Computed values

## Sr2ScSbO6 (C2/m)
PBEsol results
static permittivity: 21.7
measured: Sr2ScSbO6 (tetragonal): static permittivity 12.5 (at 1 MHz)

## Br on the Si face of 3C-SiC(111) at −2.4% strain
PBEsol results
remark: counted from the hydrogen-terminated face
added surface stress: -10.6 N/m

## AuInCl6 (C2, monoclinic), no spin
r²SCAN+rVV10 results
energy of formation: -0.92 eV/atom

## Mg in Al12Ga24N36
HSE06 multiphonon capture (equal parabolas, linear coupling) plus radiative capture results
log10 of the hole capture coefficient: -4.20 cm³/s

## NiGaGe (F-43m, cubic)
r²SCAN results
energy of formation: -0.27 eV/atom

## Ni6InSb (P4/mmm, tetragonal)
r²SCAN results
volume: 12.6 Å³/atom

## BaAl3 (R-3m, rhombohedral)
r²SCAN results
net moment: 0.00 μB/atom

## CaRuSi (P4/nmm, tetragonal)
r²SCAN+rVV10 results
density: 4.74 g/cm³
cohesive energy: 5.28 eV/atom
states at Fermi level: 0.34 per eV per atom

## AlSb with Zn impurities at 10^19 cm⁻³, grown at 800 °C under conditions corresponding to 0.5 on a scale from anion-poor (0) to anion-rich (1)
Our DFT code (r²SCAN) results
log10 of the holes per cm³: 19.00
acceptor level: 0.0334 eV
log10 of the solubility per cm³: 20.40
supersaturation: -0.665 eV

## SnSe, doped with 10^20.15 cm⁻³ Na, grown at 700 °C with anion share 1
VASP (PBEsol with hybrid band edges) results
remark: in holes, at the solubility limit
log10 of the doping limit per cm³: 20.44

## Be2Al3As3I4 (C222_1, orthorhombic), (010) slab
HSE06, with the vacuum from r²SCAN+rVV10 results
ionisation energy by HSE06: 5.52 eV
electron affinity by HSE06 at the most stable face: 2.97 eV

## ThBrF3 (Pnma), gap: HSE06
the Bethe-Salpeter equation (on r²SCAN's bands, from HSE06's gap) results
photon energy of the first bright exciton (counted from HSE06's gap): 4.38 eV

## GaAs with 25% GaP, doped with 10^19.25 cm⁻³ C, grown at 725 °C with anion share 0
VASP (PBEsol with hybrid band edges) results
log10 of the holes per cm³: 18.53
acceptor level: 0.0252 eV
log10 of the compensating charge per cm³: 18.68
supersaturation: 1.32 eV

## MgGa2O4 (R3m)
r²SCAN results
theoretical band gap: 3.54 eV

## BeNiF6 (Pbca, orthorhombic)
r²SCAN+rVV10 results
energy of formation: -2.30 eV/atom

## CsGaF4 (Pmmn, orthorhombic)
PBEsol results
net moment: 0.00 μB/atom